rev-vdW-DF2//r2SCAN+rVV10 gives the reaction HfCl4 → HfCl3* + Cl* at a full inhibitor layer of (dimethylamino)trimethylsilane (bound by SiMe3(NMe2) → SiC5H14N* + ½ H2; 1.9 per nm²) on bare Ru(0001) slab (surface cell area 1.57 nm²) (remark: not checked against measurements; the inhibitors move aside, over an unknown barrier) a reaction energy to the adsorbed products, relative to the separated reactants of -1.33 eV.
HSE06-D3(BJ)//r2SCAN+rVV10 gives the reaction [C6H5N]H* + HfCl4 → [C6H5N]HfCl3* + HCl at a full inhibitor layer of aniline (bound by aniline → C6H6N* + H*; 1.4 per nm²), less one molecule per cell, on dried a-SiO2 with strained, exposed Si sites and 1.4 free OH/nm² (surface cell area 1.45 nm²) (remark: not checked against measurements; one patch of a glass that a learned potential made; the slab has a lower form) a reaction energy to the adsorbed products, relative to the separated reactants of -0.14 eV and a reaction energy including product desorption, relative to the separated reactants of 0.31 eV.
rev-vdW-DF2 gives the reaction OCHNCHC(O)O* → OCHNCHCO* + O* on Cu(111) (remark: not checked against measurements) a ΔE_rxn (species adsorbed separately) of 0.71 eV.
RPBE//rev-vdW-DF2 gives the reaction Rh(hfac)(CO)2* + O* → Rh(CO)2* + CF3C(O)2CHC(CF3)O* on Rh(211) (hfac: hexafluoroacetylacetonate) (remark: this method puts whole depositions too far uphill) a ΔE_rxn (species adsorbed separately) of 0.99 eV.
rev-vdW-DF2 gives the surface reaction CCHCHCCHO_ads → CHCHCCHO_ads + C_ads over Ir(111) (remark: not checked against measurements) a ΔE_rxn (species adsorbed separately) of 0.13 eV.
optB88-vdW//rev-vdW-DF2 predicts that the reaction CHCHCC* → CHCHC* + C* on Mo/N-terminated β-Mo2N(001) (remark: not checked against measurements) has a ΔE_rxn (species adsorbed separately) of -0.25 eV.
r2SCAN+rVV10//rev-vdW-DF2 gives SiHCl2(ads) → SiCl2(ads) + H(ads) on Si-terminated Mo3Si(110) (remark: not checked against measurements) a ΔE_rxn (species adsorbed separately) of 0.17 eV.
rev-vdW-DF2 gives the reaction TiHNF* → TiNF* + H* on N/Ti-terminated TiN(100) (remark: this method puts whole depositions too far uphill) a ΔE_rxn (species adsorbed separately) of 1.26 eV.
optB88-vdW//r2SCAN+rVV10 gives the reaction BuSH → SBu* + H* (by S-H scission; BuSH = butanethiol) on hydroxylated m-ZrO2(-111), bridging OH coverage 4.5 nm⁻² (surface cell area 1.33 nm²) (remark: not checked against measurements) a ΔE, separated reactants → adsorbed products, annealed surface of -1.29 eV.
RPBE//rev-vdW-DF2 predicts that the reaction Ni(acac)* → Ni* + acac* on Si-terminated NiSi2(111) (acac: acetylacetonate) (remark: this method puts whole depositions too far uphill) has a ΔE_rxn (species adsorbed separately) of -0.02 eV.
optB88-vdW//rev-vdW-DF2 predicts that CO2(a) → CO(a) + O(a) on the Mo(111) facet (remark: not checked against measurements) has a ΔE_rxn (species adsorbed separately) of -0.52 eV.
optB88-vdW//rev-vdW-DF2 gives H atom transfer from adsorbed CNH2 to the Al-terminated θ-CuAl2(001) surface, leaving CNH* (remark: not checked against measurements) a ΔE_rxn (species adsorbed separately) of 0.00 eV.